Simulation summary

| Compound | Symmetry | Case | Theory | Remark | Result |
|---|---|---|---|---|---|
| zinc-blende AlAs | F-43m | Zn on Al's site, charge -1 | DFT-r2SCAN | - | mean Bader charge on 4 As atoms at 2.5 Å from the defect centre -1.78 e; mean Bader charge on 12 Al atoms at 4.0 Å from the defect centre 2.02 e |
| hydroxylated β-Ga<sub>2</sub>O<sub>3</sub>(010) surface with 5.8 terminal and 5.8 bridging OH groups per nm² | - | Al atom (in C4H10AlO; bonded to O and C, and to 3 O of the surface) of the adsorbed product of the step O-H* + AlMe2(OiPr) → O-AlMe(OiPr)* + CH4, surface concentration Γ = 0.73 nm⁻² | HSE06 ΔSCF on r2SCAN+rVV10 geometries | its lab check passed, but had no case like this; its calibration, in a metal, may not carry over; the product may have lower forms | Al 2p3/2 core-level binding energy (CLBE, from the surface's pre-adsorption vacuum level, aligned to one measured peak) 78.92 eV |
| HfO2 | Pca21 | N on O's site next to Ti on Hf's site, charge 0, spin 1/2, on the O site with 3 Hf at a mean 2.10 Å, about C1 symmetry, nucleus: O with 3 Hf at 2.02 to 2.16 Å, 2.69 Å from the atom with the most spin | DFT-HSE06 | this charge is never the stable one; the electron may be partly the host's own | integrated p spin density inside the atomic PAW sphere 0.030 electrons |
| vacancy-compensated Sc-doped Pca2₁ Hf<sub>0.75</sub>Zr<sub>0.25</sub>O<sub>2</sub>, Sc on 12.5% of cation sites and vacancies on 3.12% of O sites | - | fully relaxed at zero stress, one Hf<sub>21</sub>Zr<sub>7</sub>Sc<sub>4</sub>O<sub>62</sub> special quasirandom structure, uniform switching path that exchanges the polar and spacer layers | r2SCAN+rVV10 | not checked against measurements | barrier height for polarization switching 41.5 meV per formula unit; energy offset of the reversed-polarization state from the starting state, without dopant migration 27.5 meV per formula unit; P<sub>sp</sub> (half the switching charge along c) 41.2 μC/cm² |
| amorphous In-Ga-Zn oxide (In:Ga:Zn = 1:4:1) | - | O atom (bonded to 3 Ga at 1.84 to 1.93 Å), defect-free, quenched sample 8 | HSE06 on r2SCAN geometries | such values missed their lab check; a learned potential made the glass | C_Q (e²qQ/h) of ¹⁷O 5.97 MHz |
| shorted metal-ferroelectric-metal structure of Pca2_1 Hf<sub>0.5</sub>Zr<sub>0.5</sub>O<sub>2</sub>(111) with Ru(0001) as top and bottom electrodes | - | 6 cation planes thick, ordered alloy, hcp Ru strained to fit the film, abrupt single-domain model, polarization counted from cubic fluorite, with Mo in place of the metal of the electrode's first plane at its top interface, polarized away from the top interface, at the interface that the polarization points toward | r2SCAN+rVV10 | not checked against measurements | O(film)–Ru(electrode) contacts per unit interface area 6.6 per nm²; shortest contact distance between film O and electrode Ru atoms 2.04 Å; average O(film)–Ru(electrode) contact distance 2.09 Å; Zr(film)–Ru(electrode) contacts per unit interface area 17.7 per nm²; shortest contact distance between film Zr and electrode Ru atoms 2.93 Å; average Zr(film)–Ru(electrode) contact distance 3.37 Å |
| a-InZnO (In:Zn = 1:3) | - | O atom (neighbours Zn at 1.97 Å (which has 4 O), Zn at 2.01 Å (4 O), In at 2.10 Å (5 O), In at 2.34 Å (6 O)), quenched structure 5, no defects, broadening of 1 eV, energy axis shifted so the ZnO peak matches experiment | r2SCAN with half a core hole | not checked against measurements; a learned potential made the glass | X-ray absorption cross-section σ at O K-edge peak 1 of 2 1.11 Mb; oxygen K-edge photoabsorption cross section at peak 2 of 2 0.81 Mb |
| reaction MoHCp2* → MoCp2* + H* on Si-terminated Mo3Si(110) | - | - | harmonic transition-state theory on r2SCAN+rVV10//rev-vdW-DF2 | the same calculation in rev-vdW-DF2 missed its lab check on barriers; an adsorbate's ring lies on the surface, and has nearly left its metal | common logarithm of the rate constant of the back reaction in s⁻¹ per site, at 300 °C and unit coverages 9.3 |
| N diffusion along the Σ7 (321)[-111] symmetric tilt grain boundary in bcc Mo | - | - | RPBE | the same calculation in r2SCAN missed its lab check | ΔE<sub>sub</sub> of N relative to the most stable N state there 1.21 eV; energy difference between interstitial N and the most stable state of N there 0.00 eV |
| α-Al<sub>2</sub>O<sub>3</sub> | - | substitutional C on the O site next to substitutional C on the O site, charge 0, spin 1, about C1 symmetry, nucleus: O with 4 Al at 1.83 to 2.06 Å, 3.48 Å from the atom with the most spin | r2SCAN on HSE06 geometries | in a test radical the isotropic part was over 25% off the all-electron value | ¹⁷O A<sub>iso</sub> -10.1 MHz; anisotropic ¹⁷O hyperfine coupling constant b (A∥ = a + 2b) -1.97 MHz |
| gas-phase MoO<sub>2</sub>Cl<sub>2</sub> + CH<sub>3</sub>C(O)OH ⟶ MoO<sub>2</sub>(CH<sub>3</sub>C(O)O)Cl + HCl | - | - | PW6B95-D3(BJ)//ωB97X-D3(BJ) | the same calculation in ωB97M-V missed its lab check on activation energies | ΔH‡(298 K) relative to separated reactants on the singlet surface 19.9 kJ/mol |
| amorphous Si<sub>3</sub>N<sub>4</sub> with surface NH<sub>2</sub> (4.3 nm⁻²) and NH (4.3 nm⁻²) | - | band of the symmetric N-H stretch of hydrogen-bonded NH2 bonded to Si (one mode per cell) at the reacting site after the step N-H* + SiMe3(NMe2) → N-SiMe3* + HNMe2, slab model with a cell area of 1.2 nm² | rev-vdW-DF2 | one small patch, and a learned potential made the glass; the product may have lower forms | ⟨d⟩ of the stretching bonds 1.024 Å |
| a-GaZnO (Ga:Zn = 1:1) | - | O atom (bonded to 2 Ga and 2 Zn; to 2 Ga and 1 Zn without the defect; 2.53 Å from the defect) at an O vacancy (charge 0; the missing O was bonded to 2 Ga and 1 Zn; nearest metals Ga at 1.2 Å, Ga at 1.6 Å, Zn at 2.1 Å, Zn at 2.8 Å and Ga at 3.2 Å) | LAK on r2SCAN geometries | such values missed their lab check; a learned potential made the glass | C_Q (e²qQ/h) of ¹⁷O 2.78 MHz |
| rearranged form of amorphous InGaZnO4 with OH, then modified (OH replaced by Br: 0.9 per nm²) | - | recoil ejection of Br from the surface, kick along the outward normal to the Br atom, which has 1 Br-In bond to the surface and is outermost, 1.16 nm² cell at 0 K, one trajectory after a recoil of 4.526 eV | r2SCAN molecular dynamics | a learned potential made the glass | maximum attractive force on the departing Br atom 1.56 eV/Å; vertical rise Δz of Br at maximum force 0.71 Å; exit angle relative to the surface normal as the bromine breaks free 15 deg; tangential kinetic energy of the bromine atom as it breaks free of the surface 0.10 eV; kinetic energy of the substrate when Br clears the surface 0.13 eV; greatest atomic displacement in the substrate at the instant the recoiling Br escapes 0.80 Å |
| HfSiO4 | I41/amd | Al on Si's site next to N on O's site, charge +3, spin 1/2, about C1 symmetry, nucleus: O with 1 Si at 1.63 Å and 2 Hf at 2.11 to 2.33 Å, 2.85 Å from the atom with the most spin | DFT-HSE06 | - | smallest-magnitude principal value of the ¹⁷O hyperfine tensor -1.99 MHz; ¹⁷O principal hyperfine coupling constant (middle by magnitude) -2.03 MHz; ¹⁷O A-tensor eigenvalue of largest magnitude -7.54 MHz; core contribution to the ¹⁷O Fermi contact term 1.21 MHz |
| Mn substituting for Mo at the coincidence interface of tetragonal MoSi2(110) with Ti-terminated TiN(111) | - | substituting on the most open Mo site, one solute atom per 0.71 nm², matched at 4:9 surface cells, rotated by 0.1°, TiN strained by 0.9% and 0.6% | DFT-r2SCAN | not checked against measurements; an idealized interface, with no sites tried inside the TiN | energy change on moving the solute from a substitutional site in bulk MoSi<sub>2</sub> to the segregation site -0.74 eV |
| initially pristine MgO (100), with 0.7 O per nm² replaced by S | - | reaction O(surface) + 1/2 S2(g) → S(surface) + 1/2 O2(g), in-plane supercell area: 1.41 nm2 | RPBE//r2SCAN+rVV10 | not checked against measurements | avg. reaction energy, zero to current coverage 1.87 eV |
| the reaction Ni(iPr-amd)2(g) + AlI3(g) → NiAl(s) + HiPr-amd(g) + CH3CHCH2(g) + 2/3 CH3CCH(g) + CH3CN(g) + HCN(g) + 5/3 H2(g) + 3/2 I2(g) | - | HiPr-amd: N,N'-diisopropylacetamidine, iPr-amd: N,N'-diisopropylacetamidinate | ωB97M-V with measured sublimation enthalpies and rev-vdW-DF2's formation energy of the solid | this method missed its lab check | enthalpy of reaction at 298 K 5.26 eV |
| monoclinic ZrO<sub>2</sub> | - | substitutional Nb on the Zr site, total spin moment of 0 μB in the +1 charge state and 1 μB in the 0 charge state | HISS | such values missed their lab check | Franck–Condon relaxation energy in charge state +1 after a vertical transition from charge state 0 0.99 eV; electron–phonon coupling strength (Huang–Rhys factor) in charge state +1, from the geometry of charge state 0 14; ħω_eff, charge state q = +1, along the +1/0 configuration coordinate 64 meV; Franck–Condon relaxation energy in charge state 0 after a vertical transition from charge state +1 1.01 eV; electron–phonon coupling strength (Huang–Rhys factor) in charge state 0, from the geometry of charge state +1 15; ħω_eff, charge state q = 0, along the +1/0 configuration coordinate 62 meV |
| [Ru(NH<sub>3</sub>)<sub>2</sub>(H<sub>2</sub>O)<sub>4</sub>]⁴⁺(aq) | - | triplet state, octahedral geometry | B3LYP-D4/C-PCM with no outer waters | - | bond distance d(O–H) for the H with the most positive atomic charge 0.978 Å; vibrational zero-point energy 474.3 kJ/mol; number of atoms coordinated to Ru 6 |
| sinoite (Si<sub>2</sub>N<sub>2</sub>O) | - | substitutional Ti on the Si site, total spin moment of 1 μB in the -1 charge state and 2 μB in the -2 charge state | DFT-HSE06 | one charge is never the lowest (negative U) | generalised configuration coordinate offset ΔQ between the -1 and -2 charge states 1.58 amu^½ Å; ΔR<sub>max</sub> between charge states -1 and -2 0.21 Å |
| IrCl(CO)3 adsorbed on Si-terminated IrSi(011) (axes b < a < c) precovered with 3.8 N(CH3)2 per nm² | - | periodic surface cell of 1.57 square nanometres | RPBE//rev-vdW-DF2 | the same calculation in rev-vdW-DF2 missed its lab check on clean surfaces; it may split as it lands | adsorption energy (negative values indicate binding) 0.44 eV |
| F-exchanged α-quartz SiO<sub>2</sub>(0001) (9.7 geminal silanols per nm², 6.3 OH→F exchanges per nm²) | - | one impact of a neutral 50 eV Ar atom, incident along the normal, aimed at a point 0.1 Å from the highest Si atom, on a line that passes 1.10 Å from F 0.1 Å above the top and 1.50 Å from O 0.4 Å below the top, slab at 0 K | r2SCAN molecular dynamics | one trajectory, not a mean | highest single-atom oxygen recoil energy in the target 7.90 eV; highest single-atom hydrogen recoil energy in the target 0.61 eV; highest single-atom fluorine recoil energy in the target 13.15 eV |
| the reaction CH3CH2I* → CH2CH2I* + H* on Ru(0001) precovered with 2.0 CH2CHCHCH2 per nm² | - | 1.02 nm² cell | RPBE//rev-vdW-DF2 | not checked against measurements; an adsorbed state may be short-lived | Δ<sub>r</sub>E for separately adsorbed species 0.46 eV |
| tungsten carbide WC | P-6m2 | substitutional Fe on the C site | DFT-r2SCAN | - | Bader charge on Fe -0.23 e; Fe site moment, m(Fe) 1.53 μ_B; V<sub>rel</sub> 9.2 Å3; shortest Fe-W interatomic distance 2.32 Å; shortest Fe-C interatomic distance 2.82 Å |
| Zr_W in a-W<sub>50</sub>Si<sub>20</sub>N<sub>30</sub> | - | arithmetic mean over sites | PBEsol on r2SCAN geometries | not checked against measurements; a learned potential made the glass; some hops end in hardly any well; some hops differ from the host atom's; sites were chosen for an easy hop of the host's atom | difference in vacancy-mediated diffusion activation energy from W self-diffusion, taken as barrier difference less vacancy binding energy -1.36 eV |
| the reaction CH3CH2CH3* → CH3CHCH3* + H* on Al/Cu-terminated θ-CuAl2(101) | - | - | rev-vdW-DF2 | - | d(C–H) at the transition state for the bond being cleaved 1.69 Å; ν<sub>imag</sub> of the transition state (magnitude, slab frozen) 809 cm⁻¹; q<sub>Bader</sub>(ads) at the TS -0.55 e; zero-point energy correction to the forward activation energy -0.19 eV |
| a-InGaO (In:Ga = 3:1) | - | O atom (of those within 4 Å) whose 1s level changes most at an O vacancy holding two H (charge 0) | HSE06 ΔSCF on r2SCAN geometries | not checked against measurements; a learned potential made the glass | mean O 1s binding energy of 8 sites minus that of all O atoms in the defect-free film -0.25 eV; O 1s core-level binding energy shift relative to the O average in the defect-free film (minimum over 8 sites) -0.61 eV; E<sub>b</sub>(O 1s, highest of 8 sites) − E<sub>b</sub>(O 1s, defect-free film mean) 0.22 eV; O 1s binding energy shift scatter (1σ, 8 sites) 0.28 eV |
| vacancy–substitutional complex V_Te–Y_Mo in a freestanding 2H-MoTe<sub>2</sub> sheet | - | - | rev-vdW-DF2 | its spin or shape changed in this method; not checked against measurements | formation energy when neutral (from hcp Y, bcc Mo and solid Te) 1.24 eV |
| hydroxylated hexagonal La2O3(0001), with 10.0 OH per nm² | - | reaction O-H* + HfCp(NMe2)3 → O-Hf(C5H5)(NMe2)2* + HNMe2 (first ligand exchange), computational cell spanning 1.20 nm^2 | HSE06-D3(BJ)//r2SCAN+rVV10 | - | energy of the slab's lowest unoccupied state relative to the vacuum level after reaction and removal of any gas-phase product -0.86 eV |
| a free-standing (010) film of 6 cation layers cut from brookite (Pbca) TiO2 | - | indexed on a 9.2 × 5.4 × 5.1 Å cell, with 5 H2O taken up on each face per 47 Å² cell | r2SCAN+rVV10 | not checked against measurements | ECN of cation layer 1 from each surface, averaged over the two sides 5.6; ECN of cation layer 2 from each surface, averaged over the two sides 5.8; ECN of cation layer 3 from each surface, averaged over the two sides 5.8 |
| a-GaZnO (Ga:Zn = 5:1) | - | O atom (bonded to 3 Ga; 2.74 Å from the defect) at an O vacancy holding two H (charge +2; as one H on metal and a hydroxyl; the missing O was bonded to 3 Ga; nearest metals Ga at 1.8 Å, Ga at 1.8 Å, Ga at 2.5 Å, Ga at 3.3 Å and Ga at 3.4 Å) | DFT-r2SCAN | not checked against measurements; a learned potential made the glass; without the cell's charged background, about 0.2 eV higher per unit of positive charge; with the core hole its sign may differ | O 1s BE shift (initial state only) vs. mean O BE of the defect-free film 0.06 eV; initial-state O 1s core-level binding energy shift relative to the same atom in the defect-free structure 0.08 eV |